Calculated properties

According to r2SCAN+rVV10 on rescaled rev-vdW-DF2 geometries, one B atom replacing one Al atom 2.8 Å under the Al-terminated (100) face of RuAl (remark: the same calculation in rev-vdW-DF2 missed its lab check on pure metals) has a substitution energy of B for Al (B referenced to gas-phase BH$_{3}$ minus 3/2 H$_{2}$, Al to solid Al) of 1.50 eV and a segregation energy ΔE$_{seg}$ referenced to a like site 5.8 Å beneath the surface (negative values favour this site) of 0.23 eV.

At the TASK level, interstitial H near the interface in model 2 of a-SiO$_{2}$ on a-InGaZnO$_{4}$ (3.5 Å inside a-InGaZnO$_{4}$ from interface 2, coordinated by 1 O (q = +1) or by 1 Ga and 1 In (q = -1)) (remark: one site in one model; one charge is only metastable; a charge may be bound only by the small cell; its depth differs with its charge; the same calculation in HSE06 missed its lab check) shows a (+1/0) charge transition level above the a-InGaZnO$_{4}$ VBM of 5.55 eV.

At the DFT (PBEsol) level, LuMo6Se8 (space group R-3) (r2SCAN structure) shows a (ρ₀λ)_a, constant mean free path of 101 ×10⁻¹⁶ Ω m², a resistivity–mean free path product for transport along c, constant-λ approximation of 25.3 ×10⁻¹⁶ Ω m² and a ρλ (constant λ, from direction-averaged σ) of 50.5 ×10⁻¹⁶ Ω m².

According to hybrid DFT (HSE06), Ni substituting for Al in corundum (aluminum(III) oxide) (charge-state-specific ground-state geometry) (remark: the supercell may bias an open shell's anisotropy; not checked against measurements) has a hydrostatic strain-induced shift in formation energy for charge state q = -1 at ΔV/V = -1.5%, with E$_{F}$ at the valence band maximum of 114 meV, a hydrostatic strain-induced shift in formation energy for charge state q = -1 at ΔV/V = +1.5%, with E$_{F}$ at the valence band maximum of -113 meV, a formation energy at -2% (001) biaxial strain relative to the unstrained crystal, charge state -1, Fermi level at the valence band maximum of 180 meV, a formation energy at +2% (001) biaxial strain relative to the unstrained crystal, charge state -1, Fermi level at the valence band maximum of -411 meV, a formation enthalpy change of the defect in charge state -1 with uniaxial loading along [100] to -1% strain, preferred orientation, Fermi energy at the valence-band edge of 31 meV and a formation enthalpy change of the defect in charge state -1 with uniaxial loading along [100] to +1% strain, preferred orientation, Fermi energy at the valence-band edge of -73 meV.